DFT (r2SCAN) run on ZnI2, sheet finished: electron affinity = 3.04 eV
DFT-PBE run on Al₃B₅C [Amm2, no. 38], -3% biaxial strain in the (001) plane finished: longest Al bond length in the first coordination shell = 2.464 Å, strain perpendicular to the (001) plane = 0.761 %
SevenNet-0 (machine-learned potential) run on WTiSi₂ [Pmc2₁, no. 26] finished: atomic volume = 14.5 A^3/atom
DFT-PBEsol run on Al₄As₃Sb [Cm, no. 8] (remark: without LO-TO splitting) finished: highest optical phonon frequency at Γ = 360 cm^-1